First-principles data

| Compound | Case | Theory | Interatomic distance in the Ti–N bond to the surface before momentum transfer [Å] | Mean Ti–O anchoring bond length, pre-kick [Å] | Bader charge on the kicked Ti atom before the kick [e] | Average Bader charge on the bonded N neighbours prior to recoil [e] | Average Bader charge on the bonded O neighbours prior to recoil [e] |
|---|---|---|---|---|---|---|---|
| initially bare TiN(100), then modified (N replaced by 2 O: 5.6 per nm²) | recoil ejection of Ti from the surface, kick along the outward normal to the Ti atom, which has 1 Ti-N and 4 Ti-O bonds to the surface and is outermost, 0.71 nm² cell at 0 K | r²SCAN | 1.98 | 1.93 | 2.13 | -1.65 | -1.04 |